With r2SCAN+rVV10, we obtain for (0001)-oriented wurtzite Al0.67Sc0.33N between shorted (111)-oriented aluminum electrodes (8 cation planes thick, ordered alloy with zigzag chains of the rarer cation, fcc Al strained to fit the film, abrupt single-domain model, with 1/3 H added for each outermost cation at its top interface, polarized away from the top interface, at the interface that the polarization points away from) (remark: not checked against measurements; an electrode reconstructed) an Al(film)–Al(electrode) contacts per unit interface area of 3.6 per nm², a min. Al–Al contact length, film to electrode of 2.88 Å, an average aluminum–aluminum contact distance between the film and the electrode of 2.88 Å, an areal density of Sc(film)–Al(electrode) contacts of 14.5 per nm², a shortest Sc(film)–Al(electrode) distance of 3.04 Å and a ⟨d⟩ of Sc(film)–Al(electrode) contacts of 3.19 Å.